First-principles data

Task: estimate the r²SCAN+rVV10 result for amorphous As18Sb11Sn8Se63 (remark: a learned potential made the glass).
Answer: density ρ 4.800 g/cc, modulus of elasticity in tension 17.811 GPa, mean bond length 2.532 angstrom and formation energy -0.139 eV atom⁻¹

Task: estimate the r²SCAN+rVV10 result for a-SiO2–MgO (63 mol% SiO2, 37 mol% MgO) (remark: a learned potential made the glass).
Answer: density ρ 2.602 g/cc, modulus of elasticity in tension 85.153 GPa, average coordination number of the cations 4.241, mean bond length 1.787 angstrom and formation energy -2.969 eV atom⁻¹